First-principles data

PBEsol gives diffusion of the interstitial H in bulk C11b WSi2 (remark: not checked against measurements) a migration activation energy of 0.37 eV.